First-principles data

Within an optimally tuned hybrid (PBE-based, with a spin-orbit correction), SrMgAsF (space group No. 129) is found to have an offset of the lowest direct gap above the band gap, calculated with the optimally tuned hybrid of 0.00 eV.
Within an optimally tuned hybrid (PBE-based), K2CaH4 (space group No. 139) is found to have an offset of the lowest direct gap above the band gap, calculated with the optimally tuned hybrid of 0.08 eV, a tuned short-range exact-exchange admixture of 45.2 % and a WF spread Ω for the orbital used to tune the hybrid of 1.80 Å².
Within an optimally tuned hybrid (PBE-based, with a spin-orbit correction), CsYZnTe3 (space group Cmcm) is found to have an offset of the lowest direct gap above the band gap, calculated with the optimally tuned hybrid of 0.05 eV.
Within an optimally tuned hybrid (PBE-based, with a spin-orbit correction), ordered LiBr0.5Cl0.5 (space group No. 156) is found to have an offset of the lowest direct gap above the band gap, calculated with the optimally tuned hybrid of 0.00 eV.
Within an optimally tuned hybrid (PBE-based, with a spin-orbit correction), Rb2TiW3O12 (space group R-3m) is found to have an offset of the lowest direct gap above the band gap, calculated with the optimally tuned hybrid of 0.09 eV.
Within an optimally tuned hybrid (PBE-based, with a spin-orbit correction), Ba2Ag2Te3 (space group No. 12) is found to have an offset of the lowest direct gap above the band gap, calculated with the optimally tuned hybrid of 0.13 eV.
ordered LiMg0.5Zn0.5N (space group No. 160) was studied in an optimally tuned hybrid (PBE-based, with a spin-orbit correction), where its offset of the lowest direct gap above the band gap, calculated with the optimally tuned hybrid equals 0.00 eV.
AgCdInS3 (space group No. 4) was studied in an optimally tuned hybrid (PBE-based, with a spin-orbit correction), where its offset of the lowest direct gap above the band gap, calculated with the optimally tuned hybrid equals 0.00 eV.
RbSbSe2 (space group No. 2) was studied in an optimally tuned hybrid (PBE-based, with a spin-orbit correction), where its offset of the lowest direct gap above the band gap, calculated with the optimally tuned hybrid equals 0.10 eV.
Within an optimally tuned hybrid (PBE-based, with a spin-orbit correction), MgGeP2 (space group No. 122) is found to have an offset of the lowest direct gap above the band gap, calculated with the optimally tuned hybrid of 0.00 eV.
Within an optimally tuned hybrid (PBE-based, with a spin-orbit correction), Sc4Nb4(TeO4)(PO4)8(SO4)3 (space group No. 1) is found to have an offset of the lowest direct gap above the band gap, calculated with the optimally tuned hybrid of 0.00 eV.
Within an optimally tuned hybrid (PBE-based, with a spin-orbit correction), SrGeSe2 (space group No. 14) is found to have an offset of the lowest direct gap above the band gap, calculated with the optimally tuned hybrid of 0.00 eV.
ZnSe2 (space group No. 113) was studied in an optimally tuned hybrid (PBE-based, with a spin-orbit correction), where its offset of the lowest direct gap above the band gap, calculated with the optimally tuned hybrid equals 0.44 eV.
RbYTe2 (space group No. 194) was studied in an optimally tuned hybrid (PBE-based, with a spin-orbit correction), where its offset of the lowest direct gap above the band gap, calculated with the optimally tuned hybrid equals 0.95 eV.
Within an optimally tuned hybrid (PBE-based, with a spin-orbit correction), α-NaFeO2-type SrHfN2 (space group No. 166) is found to have an offset of the lowest direct gap above the band gap, calculated with the optimally tuned hybrid of 0.61 eV.
KCdGeAs2 (space group No. 2) was studied in an optimally tuned hybrid (PBE-based, with a spin-orbit correction), where its offset of the lowest direct gap above the band gap, calculated with the optimally tuned hybrid equals 0.11 eV.
cubic Mg2Si was studied in an optimally tuned hybrid (PBE-based), where its offset of the lowest direct gap above the band gap, calculated with the optimally tuned hybrid equals 1.90 eV, its tuned short-range exact-exchange admixture equals 15.7 % and its WF spread Ω for the orbital used to tune the hybrid equals 4.76 Å².
alpha-Zn3V2O8 was studied in an optimally tuned hybrid (PBE-based, with a spin-orbit correction), where its offset of the lowest direct gap above the band gap, calculated with the optimally tuned hybrid equals 0.08 eV.
PbY4Ti3O14 (space group R-3m) was studied in an optimally tuned hybrid (PBE-based, with a spin-orbit correction), where its offset of the lowest direct gap above the band gap, calculated with the optimally tuned hybrid equals 0.06 eV.
Within an optimally tuned hybrid (PBE-based, with a spin-orbit correction), double perovskite Sr2MgWO6 (space group No. 87) is found to have an offset of the lowest direct gap above the band gap, calculated with the optimally tuned hybrid of 0.02 eV.
Within an optimally tuned hybrid (PBE-based, with a spin-orbit correction), Cu2InBS4 (space group No. 121) is found to have an offset of the lowest direct gap above the band gap, calculated with the optimally tuned hybrid of 0.00 eV.
Sr6P3N (space group No. 148) was studied in an optimally tuned hybrid (PBE-based, with a spin-orbit correction), where its offset of the lowest direct gap above the band gap, calculated with the optimally tuned hybrid equals 0.21 eV.
Within an optimally tuned hybrid (PBE-based, with a spin-orbit correction), Tl2HgSnSe4 (space group No. 121) is found to have an offset of the lowest direct gap above the band gap, calculated with the optimally tuned hybrid of 0.00 eV.
Within an optimally tuned hybrid (PBE-based, with a spin-orbit correction), ordered AgAlTe1.5Se0.5 (space group No. 5) is found to have an offset of the lowest direct gap above the band gap, calculated with the optimally tuned hybrid of 0.00 eV.